IrAsO<sub>4</sub> (space group I4<sub>1</sub>md, No. 109); DFT-r2SCAN; ρλ product along the least favorable axis 72.7 ×10⁻¹⁶ Ω m²
FeCo<sub>6</sub>Si<sub>3</sub> (space group P2<sub>1</sub>/m, No. 11); DFT-r2SCAN; ρλ product along the least favorable axis 25.6 ×10⁻¹⁶ Ω m²; degree of spin polarization of the current 99 %
La3YBi4 (space group Cmmm); r2SCAN+rVV10; ρλ product along the least favorable axis 174 ×10⁻¹⁶ Ω m²
FeZn4 (space group I4/m); DFT-r2SCAN; ρλ product along the least favorable axis 16.3 ×10⁻¹⁶ Ω m²
Cu<sub>4</sub>Ge (space group Imma, No. 74); DFT-r2SCAN; ρλ product along the least favorable axis 11.8 ×10⁻¹⁶ Ω m²
Y<sub>3</sub>IrGa<sub>3</sub> (space group C2/m, No. 12); DFT-r2SCAN; ρλ product along the least favorable axis 59.9 ×10⁻¹⁶ Ω m²
Mg<sub>7</sub>Bi<sub>5</sub> (space group C2/m, No. 12); r2SCAN+rVV10; ρλ product along the least favorable axis 612 ×10⁻¹⁶ Ω m²
Fe<sub>4</sub>Ni<sub>5</sub>Pt<sub>4</sub> (space group I4/m, No. 87); DFT-r2SCAN; ρλ product along the least favorable axis 17.3 ×10⁻¹⁶ Ω m²; degree of spin polarization of the current 73 %
Ca3LaIn4 (space group R-3m); DFT-r2SCAN; ρλ product along the least favorable axis 18.7 ×10⁻¹⁶ Ω m²
Hg (space group P6/mmm); DFT-r2SCAN; ρλ product along the least favorable axis 41.2 ×10⁻¹⁶ Ω m²
Ta<sub>2</sub>MoGa (space group P4/mmm, No. 123); DFT-r2SCAN; ρλ product along the least favorable axis 14.2 ×10⁻¹⁶ Ω m²
Sc6Rh5Si (space group Cmmm); DFT-r2SCAN; ρλ product along the least favorable axis 19.8 ×10⁻¹⁶ Ω m²
Sr2CaReO6 (space group P21/c); DFT-r2SCAN; ρλ product along the least favorable axis 583 ×10⁻¹⁶ Ω m²; degree of spin polarization of the current 100 %
Co2Ni5Pd2 (space group C2/m); DFT-r2SCAN; ρλ product along the least favorable axis 9.16 ×10⁻¹⁶ Ω m²; degree of spin polarization of the current 50 %
ScVSi (space group P4/nmm, No. 129); DFT-r2SCAN; ρλ product along the least favorable axis 27.5 ×10⁻¹⁶ Ω m²; degree of spin polarization of the current 30 %
BaCuZn (space group P-6m2); DFT-r2SCAN; ρλ product along the least favorable axis 16.0 ×10⁻¹⁶ Ω m²